Calculated properties

Si0.5Ge0.5(100) with Si–Ge dimers each carrying OH on the Si and H on the Ge, the OH alternating sides along the row, reaction O-H* + MoO2Cl2 → O-MoO2Cl* + HCl, slab cell with a surface area of 1.22 nm²
functional: optB88-vdW//r²SCAN+rVV10
remark: not checked against measurements; one random arrangement of the alloy
reaction energy to the adsorbed products, relative to the separated reactants: -0.60 eV
reaction energy from the separated reactants to the separated products: -0.47 eV
energy of desorption of the volatile product: 0.13 eV

amorphous Si3N4 with 4.3 NH2 and 4.3 NH per nm², tetrakis(dimethylamido)hafnium adsorbed on a full inhibitor layer of phenol (bound by phenol → C6H5O* + H*; 1.7 per nm²), less one molecule per cell,, 1.16 nm² cell
functional: HSE06-D3(BJ)//r²SCAN+rVV10
remark: not checked against measurements; one patch of a glass that a learned potential made; the slab has a lower form
ΔE_ads for the molecularly adsorbed state (negative = stable): -1.23 eV

bare TiN(100) surface, reaction Ru(tmm)(CO)3 → Ru(tmm)(CO)2* + CO* (Ru(tmm)(CO)3 = tricarbonyl(trimethylenemethane)ruthenium) at a full inhibitor layer of 1,2-ethanedithiol (bound by ethanedithiol → C2H5S2* + ½ H2; 3.4 per nm²), slab cell with a surface area of 1.78 nm²
functional: r²SCAN+rVV10
remark: an unconfirmed saddle; the reference layer relaxed to a lower form
length of the reacting Ru–C bond in the transition-state structure: 2.73 Å
length of the reacting C–Ti bond in the transition-state structure: 3.16 Å

bare C54 TiSi2(001) surface, (1-ethyl-1,4-cyclohexadiene)(ethylbenzene)ruthenium adsorbed, 1.57 nm² supercell, gas pressure 10 Pa
functional: transition-state theory on r²SCAN+rVV10
remark: not checked against measurements; the adsorbed molecule has a nearly broken bond; the slab has a lower form
log10 of the equilibrium fractional coverage by the intact molecule at 250 °C, ignoring reactions: 0.0

amorphous WO3, OH coverage 4.1 nm⁻² (native WOx model), reaction C4H10O3P* + H* → BuPO3H2 at a full inhibitor layer of butylphosphonic acid (bound by BuPO3H2 + OH* → PC4H10O3* + H2O; 1.4 per nm²), slab cell with a surface area of 1.46 nm²
functional: transition-state theory on ωB97M-V//r²SCAN+rVV10
remark: r2SCAN+rVV10 missed its lab check on layers' densities and losses; one patch of a glass that a learned potential made; the reference surface relaxed to a lower form
log10 of the net turnover frequency in s⁻¹ at 150 °C, neglecting competing reactions: -9.7
log10 of the net turnover frequency in s⁻¹ at 250 °C, neglecting competing reactions: -3.8
log10 of the net turnover frequency in s⁻¹ at 350 °C, neglecting competing reactions: 0.2
log10 of the net turnover frequency in s⁻¹ at 450 °C, neglecting competing reactions: 3.0

non-crystalline RuO2 skin on Ru(0001) carrying 3.8 OH groups per nm² (native oxide of ruthenium, modelled), tricarbonyl(trimethylenemethane)ruthenium adsorbed on a full inhibitor layer of pyridine (bound by pyridine → pyridine*; 1.9 per nm²), 1.57 nm² supercell, gas pressure 10 Pa
functional: transition-state theory on rev-vdW-DF2//r²SCAN+rVV10
remark: not checked against measurements; its electronic state is in doubt; one patch of a glass that a learned potential made; the reference layer relaxed to a lower form; with estimated vibrations
log10 of the equilibrium fractional coverage by the intact molecule at 250 °C, ignoring reactions: -5.7

bare Mo(110), reaction MoOF4 → MoF4* + O* at a full inhibitor layer of acetic acid (bound by AcOH → C2H3O* + O* + ½ H2; 3.9 per nm²), 1.54 nm² cell, gas at 10 Pa
functional: transition-state theory on r²SCAN+rVV10
remark: not checked against measurements; no saddle was found; the product can fall back, so it assumes a further step that takes 1 s; the products lie above the transition state; with estimated vibrations
log10 of the net turnover frequency in s⁻¹ at 250 °C, neglecting competing reactions: -1.6
log10 of the net turnover frequency in s⁻¹ at 400 °C, neglecting competing reactions: -1.3
log10 of the net turnover frequency in s⁻¹ at 550 °C, neglecting competing reactions: -2.6

distorted bare cubic TaN(100) surface, reaction Ru(EtCp)(NC4H4) → Ru(EtCp)* + NC4H4* (Ru(EtCp)(NC4H4) = (ethylcyclopentadienyl)(pyrrolyl)ruthenium), slab cell with a surface area of 1.54 nm²
functional: rev-vdW-DF2//r²SCAN+rVV10
remark: r2SCAN+rVV10 missed its lab check on barriers; a higher saddle may lie on the way; a structure isn't fully relaxed; its electronic state is in doubt; the adsorbed molecule has a nearly broken bond; the ideal slab's distortion is peculiar to this cell
Ea from the adsorbed state: 0.39 eV

clean W(110), reaction Hf(NMe2)4 → C8H23HfN4* + H* (by C-H scission; Hf(NMe2)4 = tetrakis(dimethylamido)hafnium) at a full inhibitor layer of benzenethiol (bound by PhSH → C6H5S* + ½ H2; 2.0 per nm²), less one molecule per cell,, slab cell with a surface area of 1.48 nm²
functional: r²SCAN+rVV10
length of the reacting C–H bond in the transition-state structure: 1.47 Å
length of the reacting H–W bond in the transition-state structure: 1.81 Å
length of the reacting C–W bond in the transition-state structure: 2.41 Å

clean Ru(0001), bis(ethylcyclopentadienyl)ruthenium adsorbed on a full inhibitor layer of benzoic acid (bound by PhCOOH → C7H5O2* + ½ H2; 1.9 per nm²), less one molecule per cell,, 1.57 nm² supercell, gas pressure 10 Pa
functional: transition-state theory on rev-vdW-DF2//r²SCAN+rVV10
remark: not checked against measurements; the inhibitors move aside, over an unknown barrier; with estimated vibrations
log10 of the equilibrium fractional coverage by the intact molecule at 250 °C, ignoring reactions: 0.0

hydroxylated SiO2(101) in the α-cristobalite phase with 4.9 single (Q³) silanol sites per nm², reaction O-H* + Ru(PhEt)(Et-chd) → O-Ru(Et-chd)(PhEt·H)* (Ru(PhEt)(Et-chd) = (1-ethyl-1,4-cyclohexadiene)(ethylbenzene)ruthenium), 1.63 nm² supercell, gas pressure 10 Pa
functional: transition-state theory on optB88-vdW//r²SCAN+rVV10
remark: r2SCAN+rVV10 missed its lab check on sticking probabilities; a lower path may exist; with estimated vibrations
base-10 logarithm of the unimolecular rate constant from the adsorbed state in s⁻¹ at 250 °C: -3.8

clean Cu(111), reaction [C6H6N]* + Ta(NMe2)5 → NMe2* + [C6H6N]Ta(NMe2)4 (Ta(NMe2)5 = pentakis(dimethylamido)tantalum) at a full inhibitor layer of aniline (bound by aniline → C6H6N* + ½ H2; 5.4 per nm²), less one molecule per cell,, slab cell with a surface area of 1.48 nm²
functional: r²SCAN+rVV10
remark: not checked against measurements; a surface atom is drawn up, over an unknown barrier
reaction energy from the separated reactants to the separated products: 2.08 eV

clean Pt(111), reaction C6H15O3Si* + H2 → Si(nPr)(OMe)3 + H* at a full inhibitor layer of trimethoxy(propyl)silane (bound by Si(nPr)(OMe)3 → SiC6H15O3* + ½ H2; 1.8 per nm²), slab cell with a surface area of 1.67 nm²
functional: optB88-vdW//r²SCAN+rVV10
remark: r2SCAN+rVV10 missed its lab check on layers' densities and losses
reaction energy to the adsorbed products, relative to the separated reactants: -0.76 eV
reaction energy from the separated reactants to the separated products: 0.65 eV
energy of desorption of the volatile product: 1.40 eV

rutile SnO2(110) terminated by 4.7 terminal and 4.7 bridging OH groups per nm², reaction O-H* + MoF6 → O-MoF5* + HF, 1.29 nm² supercell, gas pressure 10 Pa
functional: transition-state theory on rev-vdW-DF2//r²SCAN+rVV10
remark: not checked against measurements; other bonds change too; sensitive to the slab's thickness
Ea for desorption of the gaseous product (Arrhenius, 250 °C): 0.53 eV
log10 k in s⁻¹ for the product desorption step at 250 °C: 10.2

clean Co(0001), reaction Hf(NEtMe)4 → C12H31HfN4* + H* (by C-H scission; Hf(NEtMe)4 = tetrakis(ethylmethylamido)hafnium), 1.47 nm² supercell, gas pressure 10 Pa
functional: transition-state theory on optB88-vdW//r²SCAN+rVV10
remark: r2SCAN+rVV10 missed its lab check on sticking probabilities; with estimated vibrations
Arrhenius activation energy of the reaction from the adsorbed state at 250 °C: 0.53 eV
base-10 logarithm of the unimolecular rate constant from the adsorbed state in s⁻¹ at 250 °C: 9.8
log10 of the backward rate constant (s⁻¹) at 250 °C: 6.2
log10 of the reactive uptake coefficient at 250 °C: 0.0

amorphous Si2N2O functionalized with NH2 at 1.7/nm², OH at 3.4/nm² and NH at 3.4/nm², bis(ethylcyclopentadienyl)ruthenium adsorbed on a full inhibitor layer of (dimethylamino)trimethylsilane (bound by SiMe3(NMe2) + H* → SiC3H9* + C2H7N; 2.5 per nm²), less one molecule per cell,, slab cell with a surface area of 1.18 nm²
functional: r²SCAN+rVV10
remark: not checked against measurements; one patch of a glass that a learned potential made; the slab has a lower form
ΔE_ads for the molecularly adsorbed state (negative = stable): -0.78 eV